Pt2AuCu [No. 194], Zn_Cu, with 25% zinc; HISS; DOS within ~0.4 eV of EF 0.322 states/eV per atom
NbW3 [No. 131]; EV93; DOS within ~0.4 eV of EF 0.655 states/eV per atom
Ag5Al3 [P-4m2]; LAK; DOS within ~0.4 eV of EF 0.247 states/eV per atom
CrZrCN [No. 160]; r2SCAN-L (remark: not the ground state); DOS within ~0.4 eV of EF 0.349 states/eV per atom; spin polarization P close to the Fermi level 59.33 %; largest single-site spin moment (m_max) 2.601 μ_B
IrO2 [No. 205], Si_O, substitution level 1/32; DFT (r2SCAN); DOS within ~0.4 eV of EF 0.589 states/eV per atom
MoSi7C8 [No. 119]; hybrid DFT (HSE06); DOS within ~0.4 eV of EF 0.017 states/eV per atom; largest single-site spin moment (m_max) 1.166 μ_B
Mg3Si2 [No. 127]; SCAN+rVV10; DOS within ~0.4 eV of EF 0.268 states/eV per atom
Sr2PtAuN [No. 123]; DFT (r2SCAN); DOS within ~0.4 eV of EF 0.425 states/eV per atom
YRhAl4Ge2 [No. 166], neutral Rh_Ge, 32 atoms/cell; DFT (r2SCAN); DOS within ~0.4 eV of EF 0.293 states/eV per atom
ThSi2-type YSi2 [I41/amd], Rh substituting for Si, 1 in 20; r2SCAN+SOC; DOS within ~0.4 eV of EF 0.391 states/eV per atom
MnFe2Pt2Ni5 [No. 12], Cr_Fe, substitution level 1/6; DFT (r2SCAN); DOS within ~0.4 eV of EF 0.669 states/eV per atom; spin polarization P close to the Fermi level -24.00 %; total spin moment ms of the cell 41.57 μ_B; largest single-site spin moment (m_max) 3.635 μ_B
CaPd12Sn3 [No. 123], Ga_Sn (site 2 of 2), substitution level 1/6; DFT-PBEsol; DOS within ~0.4 eV of EF 0.610 states/eV per atom
MgLa2CBi [P4/mmm], Sn substituting for Mg, 1 in 6; DFT-PBEsol; DOS within ~0.4 eV of EF 0.453 states/eV per atom
Hf4S4Se3Te [No. 156]; rev-vdW-DF2; DOS within ~0.4 eV of EF 0.210 states/eV per atom
Y2FeCo3Si4 [No. 115], Cu_Co (site 2 of 3), substitution level 1/12; DFT-PBEsol; DOS within ~0.4 eV of EF 0.623 states/eV per atom
Ba4SbS2 [No. 11]; DFT (LDA); DOS within ~0.4 eV of EF 0.538 states/eV per atom